Calculated properties

amorphous SiO$_{2}$ with a surface OH density of 4.1 nm⁻², band of the bend of OH bonded to Si (mixed with the rock of CH3 bonded to C; rock of CH2 bonded to C and N; the higher in wavenumber of 2 such; 2 modes per cell) at the reacting site after the step O-H* + SiMe3(NEt2) → O-SiMe2(NEt2)* + CH4, 1.5 nm² cell by GGA-PBEsol (remark: not checked against measurements; one small patch, and a learned potential made the glass; the product may have lower forms; rough, from few k-points) => in-plane infrared intensity I$_{x}$ + I$_{y}$ per cell 210 km/mol